Calculated properties

Crystal; Space group; System; Functional; Calculated energy band gap [eV]
BiNO4; Aem2; sheet, 2 layers; r²SCAN+D3(BJ)-ATM; 3.39